r²SCAN predicts that Ba$_3$AgCdS$_3$F$_3$ (P$\bar{4}$m2, #115) has a ΔE$_f$ of -2.55 eV per atom. r²SCAN predicts that a (001) slab of CuTiTaO$_5$ (Pnma, #62) (on: cation) has a ΔE$_{ads}$(H$_2$O) at a metal/metalloid cation site of -1.25 eV and a ΔE$_{ads}$(NH$_3$) at a metal/metalloid cation site of -1.07 eV. r²SCAN predicts that $\mathrm{H_{i}}$ in MoIrSi (Pnma, #62) has a binding energy of an extra hydrogen atom to the host lattice of -0.59 eV, an effective volume of one added hydrogen atom of 1.7 Å³ and a ΔM$_{tot}$ of the cell on adding one H atom of 0.23 Bohr magnetons. TASK gives cubic hafnium(IV) nitride (I$\bar{4}$3d, #220) a calculated difference between the minimum direct gap and the fundamental gap with the TASK functional of 0.00 eV. r²SCAN gives a (131) slab of ScWB$_3$ (Cmcm, #63) a work function Φ of 4.18 eV. r²SCAN gives BeInAlSiN4 (Pc) a ΔE$_f$ of -1.08 eV per atom. r²SCAN gives a (10$\bar{1}$) slab of Nd$_5$NSe$_4$ (C2/m, #12) (remark: on (10−1), N next to Nd, H to N) a dissociative chemisorption energy of NH$_3$ with fragments on neighbouring sites at the r²SCAN level of -1.07 eV. r²SCAN+rVV10 gives CsAuGa$_2$S$_4$ (P2/m, #10) a ΔE$_f$ of -0.85 eV per atom. r²SCAN+rVV10 gives Tb2NBr3 (C2/m) a crystal density of 6.22 g/cm^3 and an energy relative to the most stable decomposition products of 10 meV per atom. r²SCAN gives V$_2$WCr (Fm$\bar{3}$m, #225) a ΔE$_f$ of 0.02 eV per atom. r²SCAN predicts that a (0001) slab of Ni$_2$Pd$_5$ (P$\bar{3}$, #147) has an E$_{surf}$ of 1.28 J/m^2. r²SCAN+U predicts that FeCrO(PO$_4$) (Pnma, #62) has a volume of 10.9 Å³ per atom.